perovskite BaTiO3:Y,Ta (1 Y_Ti + 1 Ta_Ti per 8 f.u.), lowest-energy ordering found, stress-free Cm structure, pseudocubic setting with a ≤ b ≤ c, clamped single-domain response at 0 K / r2SCAN+rVV10 with PBEsol's Born charges and ε∞ (remark: this method missed its lab check; the cell is polar, so this may be a frozen ferroelectric's response) / lowest principal static permittivity: 22.6 / middle principal static permittivity: 57.3 / highest principal static permittivity: 71.8
rutile TiO2 with 3 Te for Ti in 8 formula units, one quasi-random cell, stress-free, space group C2, the ideal rutile cell's axes a ≤ b, single domain at 0 K and fixed strain / DFT (LDA) (remark: the same calculation in r2SCAN+rVV10 missed its lab check; the cell is polar, so this may be a frozen ferroelectric's response; undoped rutile TiO2 comes out much too soft) / lowest principal static permittivity: 17.7 / middle principal static permittivity: 66.1 / highest principal static permittivity: 108